BaMnAl3 in Pm-3m, neutral Al-site vacancy (V_Al), supercell size: 40 atoms by r2SCAN (remark: doubtful: the cells may be in different spin or electronic states, so their differences needn't come from the stated change) -> density of electronic states g(E) within roughly 0.4 eV on either side of the Fermi level 0.337 states/eV per atom
Nb2Pd in P4/nmm, Ta atom occupying a Nb lattice site (Ta_Nb) (next to 13 Nb and 1 Pd), 1 in every 16 substituted by r2SCAN+SOC -> density of electronic states g(E) within roughly 0.4 eV on either side of the Fermi level 0.790 states/eV per atom
Ta2NbMo3Co15Pt3 in P1 by PBEsol -> density of electronic states g(E) within roughly 0.4 eV on either side of the Fermi level 0.842 states/eV per atom, spin polarization near E_F -8.96 %, maximum site-projected spin moment 0.523 Bohr magnetons, alloy formation enthalpy from the P1 parent compounds TaMoCo5Pt and NbMoCo5Pt 0.231 meV/atom
Ba3Ga2Si2 in C2/m by r2SCAN -> density of electronic states g(E) within roughly 0.4 eV on either side of the Fermi level 0.403 states/eV per atom
TiTa2WN4 in P3m1 by HSE06 -> density of electronic states g(E) within roughly 0.4 eV on either side of the Fermi level 0.171 states/eV per atom
TaMo in I4/mmm, Nb atom occupying a Ta lattice site (Nb_Ta) (8-fold site), 1 in every 16 substituted by PBEsol -> density of electronic states g(E) within roughly 0.4 eV on either side of the Fermi level 0.645 states/eV per atom
Ta3W2N5 in P-6m2, neutral Ta antisite on the W site (Ta_W), supercell size: 40 atoms by PBEsol -> density of electronic states g(E) within roughly 0.4 eV on either side of the Fermi level 0.330 states/eV per atom
Mg5Pt3 in P-1, neutral Mg-site vacancy (V_Mg) (site 2 of 3), supercell size: 32 atoms by r2SCAN -> density of electronic states g(E) within roughly 0.4 eV on either side of the Fermi level 0.328 states/eV per atom
ordered Sn0.5Ge0.5 in P-4m2, Si atom occupying a Sn lattice site (Si_Sn) (site 1 of 2), 1 in every 16 substituted by PBEsol -> density of electronic states g(E) within roughly 0.4 eV on either side of the Fermi level 0.132 states/eV per atom
LaFeSi3 in I4mm, neutral Fe self-interstitial (Fe_i), supercell size: 25 atoms by HSE06 (remark: doubtful: the average over energy may be far from the value at the Fermi level itself, and can even change the other way) -> density of electronic states g(E) within roughly 0.4 eV on either side of the Fermi level 0.308 states/eV per atom
YPd7Si2 in I4/mmm by SCAN+rVV10 -> density of electronic states g(E) within roughly 0.4 eV on either side of the Fermi level 0.286 states/eV per atom
Hf2Zr2Al3 in Cmmm, neutral Al-site vacancy (V_Al), supercell size: 28 atoms by r2SCAN+SOC -> density of electronic states g(E) within roughly 0.4 eV on either side of the Fermi level 0.593 states/eV per atom
La4Zn3Si5 in P-6m2, Ag atom occupying a Zn lattice site (Ag_Zn) (site 1 of 2), 1 in every 9 substituted by mBEEF -> density of electronic states g(E) within roughly 0.4 eV on either side of the Fermi level 0.438 states/eV per atom
Sc3Bi2Se in C2/m, P substituting for Se, 1 in 6 by r2SCAN+SOC -> density of electronic states g(E) within roughly 0.4 eV on either side of the Fermi level 0.430 states/eV per atom
Sc2FeCo3 in R-3m by rVV10 -> density of electronic states g(E) within roughly 0.4 eV on either side of the Fermi level 1.046 states/eV per atom, spin polarization near E_F -30.43 %, maximum site-projected spin moment 2.097 Bohr magnetons
La3InO3 in C2/m by BEEF-vdW (remark: doubtful) -> density of electronic states g(E) within roughly 0.4 eV on either side of the Fermi level 0.315 states/eV per atom